Computed values

The (11-20) surface of ferroelectric LiNbO3 (R3c) (10.4 Å film) was studied in DFT-LDA (remark: doubtful: it includes the strain energy of another functional's geometry), where its surface energy equals 1.48 J/m².